crystal, symmetry, functional, remark, heat of formation [eV/atom], experiment
CoFe6Pt, Amm2, SCAN, doubtful: it includes the strain energy of another functional's geometry, -0.23, -
HfO6Pb2Ti, P4mm, r2SCAN meta-GGA, -, -2.73, -
Hf2KLaO6, Amm2, DFT (PBE), doubtful: it includes the strain energy of another functional's geometry, -3.34, -
FeNi2Pt3, P2/m, DFT (PBE), doubtful: it includes the strain energy of another functional's geometry, -0.14, -
AgH3Li, R3c, DFT (PBEsol), doubtful: it includes the strain energy of another functional's geometry, -0.01, -
Al5NiPt, R3m, AM05, doubtful: it includes the strain energy of another functional's geometry, -0.34, -
CuIn2, R3m, vdW-DF-cx, doubtful: it includes the strain energy of another functional's geometry, 0.14, -
As8B5Sc3, Pm, DFT (PBE), -, -0.14, -
CHfSiW, Pmmm, DFT (PBEsol), doubtful: it includes the strain energy of another functional's geometry, 0.35, -
β-N4Sn3, -, SevenNet-l3i5+D3(BJ) (machine-learned potential), -, 0.16, -
BiCuFN, P3m1, BLYP, -, -0.26, -
AuClPSb, P3m1, PBE+D3(BJ), -, 0.01, -
ordered Bi2S1.5Te1.5, C2/m, rVV10, -, -0.31, -
PtSe4Zr, C2/m, rev-vdW-DF2, -, -0.77, -
IrRuSi4, R-3m, DFT (PBEsol), -, -0.44, -
AgAlNbRu, F-43m, r2SCAN+rVV10, doubtful: it includes the strain energy of another functional's geometry, -0.13, -
Hf3TiO8, I-42m, r2SCAN meta-GGA, doubtful: it includes the strain energy of another functional's geometry, -3.74, -
In3P2Sb, P3m1, revPBE+D3(BJ), -, -0.03, -
CdMgSSe, P3m1, DFT (PBE), -, -0.97, -
In4Te2SeS, Pm, PBE+D3(BJ), -, -0.39, -
Co2IrRu, P4/mmm, DFT (PBEsol), doubtful: it includes the strain energy of another functional's geometry, 0.12, -
CoIrNiSi6, P3m1, DFT (PBE), doubtful: it includes the strain energy of another functional's geometry, -0.40, -
MoWP2Br2, P-6m2, PBE+D3(BJ), -, -0.03, -
ordered Sn0.75Si0.25O2, Immm, DFT (PBE), -, -1.72, -
MnTe4V, P-6m2, DFT-LDA, doubtful: it includes the strain energy of another functional's geometry, -0.17, -
Li5HfP3, C2/c, DFT-LDA, doubtful: it includes the strain energy of another functional's geometry, -0.80, -
Ba2InSbTe5, Cmc21, DFT-LDA, doubtful: it includes the strain energy of another functional's geometry, -0.93, -
Al2Ge2S5, P-3m1, DFT-LDA, -, -0.79, -
MnTe, Cmcm, DFT (PBEsol), -, -0.04, "MnTe (P63/mmc): formation enthalpy -26.6 kcal/mol (298 K, calorimetry)"
BaSrNb2O6, P4/mmm, MS2, doubtful: it includes the strain energy of another functional's geometry, -3.03, -
C2Ge2HfSi3, P3m1, DFT (PBE), doubtful: it includes the strain energy of another functional's geometry, 0.16, -
Cu3Se3Y, R-3, DFT (PBEsol), -, -0.75, -